Calculations on ordered Mg₀.₂₅Cd₀.₂₅Zn₀.₅Te [Cm, #8] with optPBE-vdW yield a hole mass (harmonic mean over directions) of 0.221 m_e.
With DFT-r2SCAN, we obtain for Cd₂PtO₄ [Pbam, #55] a hole mass (harmonic mean over directions) of 1.226 m_e.